Computed values

At the r2SCAN+rVV10 level, the ligand transfer F* + TiCl4 → Cl* + TiFCl3, which hands Cl to a top Al atom (originally bonded to 6 F; already with 2 Cl in place of as many F) on (01-12) surface of α-AlF3 at its hexacoordinate site (1.92 nm² cell) (remark: the ligand ends on another atom) shows a Cl-Al distance in the product between the atoms that were meant to bond of 4.79 Å.